Calculated properties

monoclinic HfO2 in P2_1/c, Nb–N defect pair (Nb(Hf)–N(O)), charge -1, spin 1/2, on the O site with 4 Hf at a mean 2.20 Å, about C1 symmetry, nucleus: Hf with 7 O at 2.05 to 2.25 Å, 3.44 Å from the atom with the most spin
functional: PBEsol on HSE06 geometries
net spin on the atom (in its Voronoi cell): 0.010 electrons

alpha-quartz O2Si in P3_221, Zr–S defect pair (Zr(Si)–S(O)), charge -1, spin 1/2, about C1 symmetry, nucleus: Si with 4 O at 1.60 to 1.62 Å, 5.05 Å from the atom with the most spin
functional: PBEsol on HSE06 geometries
net spin on the atom (in its Voronoi cell): 0.005 electrons

monoclinic O2Zr, substitutional Pb impurity at the Zr site, charge +1, spin 1/2, about C1 symmetry, nucleus: Pb with 7 O at 2.09 to 2.49 Å, part of the defect, 2.49 Å from the atom with the most spin
functional: HSE06 hybrid DFT
net spin on the atom (in its Voronoi cell): -0.001 electrons
net s spin on the atom (in its PAW sphere): -0.005 electrons
net p spin on the atom (in its PAW sphere): -0.004 electrons
net d spin on the atom (in its PAW sphere): 0.005 electrons

C in Fd-3m, Au on C's site, charge +1, spin 1, about C3v symmetry, nucleus: C with 4 C at 1.52 to 1.55 Å, 3.89 Å from the atom with the most spin, mean of 3 alike
functional: r²SCAN on HSE06 geometries
net spin on the atom (in its Voronoi cell): 0.022 electrons

cubic Y2O3 in Ia-3, Ca on Y's site next to N on O's site, charge +1, spin 1/2, on the Y site with 6 O at a mean 2.28 Å, about C1 symmetry, nucleus: Y with 5 O at 2.21 to 2.33 Å and 1 N at 2.61 Å, 2.61 Å from the atom with the most spin
functional: HSE06 hybrid DFT
net spin on the atom (in its Voronoi cell): 0.015 electrons
net s spin on the atom (in its PAW sphere): 0.001 electrons
net p spin on the atom (in its PAW sphere): 0.010 electrons
net d spin on the atom (in its PAW sphere): 0.011 electrons
net f spin on the atom (in its PAW sphere): 0.003 electrons

AsGa, substitutional Hf impurity at the Ga site, charge 0, spin 1/2, about D2 symmetry, nucleus: Ga with 4 As at 2.44 to 2.46 Å, 4.06 Å from the atom with the most spin, mean of 4 alike
functional: DD-PBE0 on HSE06 geometries
net spin on the atom (in its Voronoi cell): 0.003 electrons

GaN, W at an interstitial site, charge +1, spin 1/2, about Cs symmetry, nucleus: W with 3 N at 1.81 to 2.16 Å and 4 Ga at 2.34 to 2.71 Å, part of the defect and with the most spin
functional: PBEsol on HSE06 geometries
net spin on the atom (in its Voronoi cell): 0.560 electrons

rutile GeO2 in P4_2/mnm, vacancy–N defect pair (V(O)–N(O)), charge 0, spin 1/2, about C2v symmetry, nucleus: Ge with 5 O at 1.83 to 1.87 Å, with the most spin
functional: r²SCAN on HSE06 geometries
remark: this charge is never the stable one
net spin on the atom (in its Voronoi cell): 0.184 electrons

Ge, Cr at an interstitial site, at the measured lattice, charge +1, spin 5/2, about Td symmetry, nucleus: Ge with 4 Ge at 2.43 to 2.44 Å, 5.01 Å from the atom with the most spin, mean of 4 alike
functional: PBEsol on HSE06 geometries
net spin on the atom (in its Voronoi cell): 0.011 electrons

zinc-blende Si0.5Ge0.5, Co at an interstitial site, an ordered alloy, charge 0, spin 3/2, about Td symmetry, nucleus: Si with 4 Ge at 2.40 Å, 9.9 Å from the atom with the most spin, mean of 12 alike
functional: r²SCAN on HSE06 geometries
net spin on the atom (in its Voronoi cell): 0.007 electrons

theta-Al2O3 in C2/m, F on O's site next to F on O's site, charge -1, spin 1/2, on the O site with 3 Al at a mean 1.83 Å and the O site with 3 Al at a mean 1.79 Å, about C1 symmetry, nucleus: F with 3 Al at 1.96 to 2.02 Å and 1 F at 2.14 Å, part of the defect, 1.98 Å from the atom with the most spin
functional: HSE06 hybrid DFT
net spin on the atom (in its Voronoi cell): 0.027 electrons
net s spin on the atom (in its PAW sphere): 0.002 electrons
net p spin on the atom (in its PAW sphere): 0.008 electrons

Si, Te–S defect pair (Te(Si)–S(Si)), charge +1, spin 1/2, about Cs symmetry, nucleus: Te with 3 Si at 2.56 to 2.57 Å, part of the defect, 4.04 Å from the atom with the most spin
functional: HSE06 hybrid DFT
remark: probably depends on the cell's size; sensitive to the k-mesh
net spin on the atom (in its Voronoi cell): 0.013 electrons
net s spin on the atom (in its PAW sphere): 0.009 electrons
net p spin on the atom (in its PAW sphere): -0.004 electrons
net d spin on the atom (in its PAW sphere): 0.002 electrons

β-N4Si3, substitutional Re impurity at the Si site, charge 0, spin 1/2, about Cs symmetry, nucleus: Si with 4 N at 1.71 to 1.75 Å, 2.98 Å from the atom with the most spin, mean of 2 alike
functional: r²SCAN on HSE06 geometries
net spin on the atom (in its Voronoi cell): 0.003 electrons

ordered Hf0.5Zr0.5O2 in Pc, substitutional Y impurity at the Zr site, polar orthorhombic phase, Hf and Zr in alternate (001) planes, charge 0, spin 1/2, about C1 symmetry, nucleus: Hf with 7 O at 2.09 to 2.24 Å, 2.11 Å from the atom with the most spin
functional: HSE06 hybrid DFT
remark: a lower, rearranged state exists
net spin on the atom (in its Voronoi cell): -0.011 electrons
net s spin on the atom (in its PAW sphere): -0.001 electrons
net p spin on the atom (in its PAW sphere): -0.001 electrons
net d spin on the atom (in its PAW sphere): -0.011 electrons

rutile O2Sn in P4_2/mnm, substitutional Sc impurity at the Sn site, charge +1, spin 1, about C2v symmetry, nucleus: Sn with 6 O at 2.04 to 2.09 Å, 4.81 Å from the atom with the most spin, mean of 4 alike
functional: PBEsol on HSE06 geometries
remark: not a gapped ground state in this method
net spin on the atom (in its Voronoi cell): -0.001 electrons

β-Ga2O3 in C2/m, Ir on Ga's site, charge +1, spin 1/2, on the Ga site with 6 O at a mean 2.00 Å, about Cs symmetry, nucleus: Ga with 4 O at 1.82 to 1.88 Å, 3.37 Å from the atom with the most spin, mean of 2 alike
functional: PBEsol on HSE06 geometries
net spin on the atom (in its Voronoi cell): 0.001 electrons

N2OSi2 in Cmc2_1, substitutional Bi impurity at the Si site, charge -2, spin 1/2, about C1 symmetry, nucleus: Bi with 1 O at 2.08 Å and 1 N at 2.24 Å, part of the defect and with the most spin
functional: HSE06 hybrid DFT
remark: this charge is never the stable one
net spin on the atom (in its Voronoi cell): 0.546 electrons
net s spin on the atom (in its PAW sphere): 0.001 electrons
net p spin on the atom (in its PAW sphere): 0.382 electrons
net d spin on the atom (in its PAW sphere): 0.008 electrons

4H-SiC in P63mc, Al on Si's site next to B on C's site, 4H polytype, charge +1, spin 1/2, on the hexagonal site of Si and the quasi-cubic site of C, about Cs symmetry, nucleus: C with 4 Si at 1.87 to 1.90 Å, 3.13 Å from the atom with the most spin, mean of 2 alike
functional: r²SCAN on HSE06 geometries
remark: this charge is never the stable one; probably depends on the cell's size; a mean over unlike nuclei or directions
net spin on the atom (in its Voronoi cell): 0.053 electrons

AlN, Ti–Be defect pair (Ti(Al)–Be(Al)), charge -1, spin 1/2, about Cs symmetry, nucleus: Al with 4 N at 1.87 to 1.92 Å, 3.26 Å from the atom with the most spin, mean of 2 alike
functional: HSE06 hybrid DFT
net spin on the atom (in its Voronoi cell): 0.005 electrons
net s spin on the atom (in its PAW sphere): 0.001 electrons
net p spin on the atom (in its PAW sphere): 0.002 electrons
net d spin on the atom (in its PAW sphere): 0.001 electrons

hexagonal La2O3, Y–Al defect pair (Y(La)–Al(La)), charge +1, spin 1/2, about C1 symmetry, nucleus: La with 7 O at 2.33 to 3.17 Å, 3.17 Å from the atom with the most spin
functional: DD-PBE0 on HSE06 geometries
remark: a lower, rearranged state exists
net spin on the atom (in its Voronoi cell): 0.000 electrons

zinc-blende GaP in F-43m, Cr on Ga's site, charge -2, spin 5/2, about Td symmetry, nucleus: Cr with 4 P at 2.40 Å, part of the defect and with the most spin
functional: DD-PBE0 on HSE06 geometries
net spin on the atom (in its Voronoi cell): 4.108 electrons

InP, P–P defect pair (P(In)–P(In)), charge -1, spin 1/2, about C1 symmetry, nucleus: In with 4 P at 2.56 to 2.57 Å, 4.45 Å from the atom with the most spin
functional: DD-PBE0 on HSE06 geometries
remark: this charge is never the stable one
net spin on the atom (in its Voronoi cell): 0.031 electrons